formula; system; method; remark; min. E_seg, E(most stable segregation site) − E(most stable site in bulk Cu) [eV]
Ag in the core of the Σ13 (320)[001] STGB in FCC Cu; 1.45 solute atoms per nm²; r2SCAN; this method missed its lab check; -0.68